First-principles data

With our DFT code (r2SCAN, Freysoldt), we obtain for polar HfO$_{2}$ with an O$_{3c}$ vacancy next to La (Δμ(O) = −2 eV) (remark: Fermi level 2 eV below the conduction edge) a ΔE$_{form}$ of 3.26 eV.

Calculations on a fourfold-coordinated vacancy in ZrO$_{2}$ at Δμ(O) = −1.85 eV with VASP (PBEsol, Makov-Payne) (remark: Fermi level 2 eV below the conduction edge) yield a ΔE$_{form}$ of 2.55 eV.